{"compound": "BaSrRhH5", "space_group": "Imm2", "method": "PET-OMat-S (machine-learned potential)", "E_mix (ref. Sr2RhH5 and Ba2RhH5, both I4mm) [meV atom⁻¹]": 12.39}